Simulation summary

At the transition-state theory on ωB97M-V//r2SCAN+rVV10 level, (cyclopentadienyl)tris(dimethylamido)hafnium adsorbed on a full inhibitor layer of benzotriazole (bound by benzotriazole + NH2* → C6H4N3* + NH3; 3.4 per nm²) on amorphous Si<sub>3</sub>N<sub>4</sub>, surface groups: 4.3 NH<sub>2</sub>/nm² + 4.3 NH/nm² (slab cell with a surface area of 1.16 nm²) (remark: not checked against measurements; one patch of a glass that a learned potential made; the slab has a lower form; with estimated vibrations) shows an activation energy for molecular desorption from the Arrhenius equation at 250 °C of 0.75 eV, a base-10 logarithm of the rate constant for desorption of the intact molecule in s⁻¹ at 150 °C of 10.2, a base-10 logarithm of the rate constant for desorption of the intact molecule in s⁻¹ at 250 °C of 11.9 and a base-10 logarithm of the rate constant for desorption of the intact molecule in s⁻¹ at 350 °C of 13.0. According to transition-state theory on r2SCAN+rVV10, MoO2Br2 adsorbed on a full inhibitor layer of acetylacetone (enol) (bound by Hacac + OH* → C5H7O2* + H2O; 3.6 per nm²), less one molecule per cell, on a-Al<sub>2</sub>O<sub>3</sub> slab with 7.2 surface OH per nm² (slab cell with a surface area of 1.11 nm²) (remark: not checked against measurements; one patch of a glass that a learned potential made; the slab has a lower form; with estimated vibrations) has an activation energy for molecular desorption from the Arrhenius equation at 400 °C of 1.06 eV, a log10 of the prefactor of molecular desorption in s⁻¹ at 400 °C of 17.9, a base-10 logarithm of the rate constant for desorption of the intact molecule in s⁻¹ at 250 °C of 7.6, a base-10 logarithm of the rate constant for desorption of the intact molecule in s⁻¹ at 400 °C of 10.0 and a base-10 logarithm of the rate constant for desorption of the intact molecule in s⁻¹ at 550 °C of 11.4. According to transition-state theory on optB88-vdW//r2SCAN+rVV10, HfCl4 adsorbed on a full inhibitor layer of butanal (bound by butanal → C4H7O* + ½ H2; 3.8 per nm²) on clean ruthenium (0001) surface (slab cell with a surface area of 1.57 nm²) (remark: not checked against measurements; it binds more strongly between the inhibitors; with estimated vibrations) has an activation energy for molecular desorption from the Arrhenius equation at 250 °C of 0.49 eV, a base-10 logarithm of the rate constant for desorption of the intact molecule in s⁻¹ at 150 °C of 10.7, a base-10 logarithm of the rate constant for desorption of the intact molecule in s⁻¹ at 250 °C of 11.8 and a base-10 logarithm of the rate constant for desorption of the intact molecule in s⁻¹ at 350 °C of 12.5. At the transition-state theory on HSE06-D3(BJ)//r2SCAN+rVV10 level, dimethylbis(methylcyclopentadienyl)hafnium adsorbed on a-HfO<sub>2</sub> slab with 6.7 surface OH per nm² (slab cell with a surface area of 1.19 nm²) (remark: not checked against measurements; crowded by its periodic images; one patch of a glass that a learned potential made) shows an activation energy for molecular desorption from the Arrhenius equation at 250 °C of 1.60 eV, a base-10 logarithm of the rate constant for desorption of the intact molecule in s⁻¹ at 150 °C of -1.0, a base-10 logarithm of the rate constant for desorption of the intact molecule in s⁻¹ at 250 °C of 2.7, a base-10 logarithm of the rate constant for desorption of the intact molecule in s⁻¹ at 350 °C of 5.1 and a base-10 logarithm of the rate constant for desorption of the intact molecule in s⁻¹ at 450 °C of 6.9. According to transition-state theory on rev-vdW-DF2//r2SCAN+rVV10, HfCl4 adsorbed on a full inhibitor layer of benzaldehyde (bound by benzaldehyde → C7H5O* + ½ H2; 2.0 per nm²), less one molecule per cell, on clean tungsten (110) surface (slab cell with a surface area of 1.48 nm²) (remark: not checked against measurements; with estimated vibrations) has an activation energy for molecular desorption from the Arrhenius equation at 250 °C of 2.57 eV, a base-10 logarithm of the rate constant for desorption of the intact molecule in s⁻¹ at 150 °C of -12.3, a base-10 logarithm of the rate constant for desorption of the intact molecule in s⁻¹ at 250 °C of -6.4 and a base-10 logarithm of the rate constant for desorption of the intact molecule in s⁻¹ at 350 °C of -2.5. At the transition-state theory on ωB97M-V//r2SCAN+rVV10 level, trimethylindium adsorbed on a full inhibitor layer of (dimethylamino)trimethylsilane (bound by SiMe3(NMe2) + H* → SiC3H9* + C2H7N; 2.8 per nm²) on a-SiO<sub>2</sub> slab with 4.1 surface OH per nm² (slab cell with a surface area of 1.45 nm²) (remark: not checked against measurements; one patch of a glass that a learned potential made; the slab has a lower form; with estimated vibrations) shows an activation energy for molecular desorption from the Arrhenius equation at 250 °C of 0.59 eV, a base-10 logarithm of the rate constant for desorption of the intact molecule in s⁻¹ at 150 °C of 9.2, a base-10 logarithm of the rate constant for desorption of the intact molecule in s⁻¹ at 250 °C of 10.6 and a base-10 logarithm of the rate constant for desorption of the intact molecule in s⁻¹ at 350 °C of 11.5. At the transition-state theory on r2SCAN+rVV10 level, trimethylindium adsorbed on a full inhibitor layer of aniline (bound by aniline → C6H6N* + ½ H2; 2.6 per nm²) on clean molybdenum (110) surface (slab cell with a surface area of 1.54 nm²) (remark: not checked against measurements; with estimated vibrations) shows an activation energy for molecular desorption from the Arrhenius equation at 250 °C of 0.70 eV, a log10 of the prefactor of molecular desorption in s⁻¹ at 250 °C of 16.3, a base-10 logarithm of the rate constant for desorption of the intact molecule in s⁻¹ at 150 °C of 8.0, a base-10 logarithm of the rate constant for desorption of the intact molecule in s⁻¹ at 250 °C of 9.6 and a base-10 logarithm of the rate constant for desorption of the intact molecule in s⁻¹ at 350 °C of 10.7. According to transition-state theory on rev-vdW-DF2//r2SCAN+rVV10, pentanenitrile adsorbed on clean TiN (100) facet (slab cell with a surface area of 1.16 nm²) (remark: not checked against measurements) has an activation energy for molecular desorption from the Arrhenius equation at 250 °C of 0.83 eV, a base-10 logarithm of the rate constant for desorption of the intact molecule in s⁻¹ at 150 °C of 7.7, a base-10 logarithm of the rate constant for desorption of the intact molecule in s⁻¹ at 250 °C of 9.6, a base-10 logarithm of the rate constant for desorption of the intact molecule in s⁻¹ at 350 °C of 10.8 and a base-10 logarithm of the rate constant for desorption of the intact molecule in s⁻¹ at 450 °C of 11.7. According to transition-state theory on optB88-vdW//r2SCAN+rVV10, (1,3-cyclohexadiene)(p-cymene)ruthenium adsorbed on bare TiSi<sub>2</sub>(001) in the C54 phase (slab cell with a surface area of 1.57 nm²) (remark: not checked against measurements; the adsorbed molecule has a nearly broken bond; the slab has a lower form) has an activation energy for molecular desorption from the Arrhenius equation at 250 °C of 2.92 eV, a base-10 logarithm of the rate constant for desorption of the intact molecule in s⁻¹ at 150 °C of -15.0, a base-10 logarithm of the rate constant for desorption of the intact molecule in s⁻¹ at 250 °C of -8.4, a base-10 logarithm of the rate constant for desorption of the intact molecule in s⁻¹ at 350 °C of -3.9 and a base-10 logarithm of the rate constant for desorption of the intact molecule in s⁻¹ at 450 °C of -0.6.